compound & space group & method & compression modulus [GPa] & measured \\
\hline
LaPd3Pt2 & Cmmm & LDA & 187 & - \\
LiMg3Zn & R3m, no. 160 & r²SCAN & 41 & - \\
Pb7CuTi8O24 & P4mm, no. 99 & r²SCAN & 71 & - \\
GaAlSe3 & Cc, no. 9 & r²SCAN & 35 & - \\
La3NiZn3 & Cmcm & r²SCAN & 52 & - \\
GdO(NO3) & Aem2, no. 39 & r²SCAN+rVV10 & 51 & - \\
β-CoAl & - & r²SCAN & 177 & bulk modulus = 162 GPa (CsCl type) \\
ZrCrGe2 & Pbam, no. 55 & r²SCAN & 111 & - \\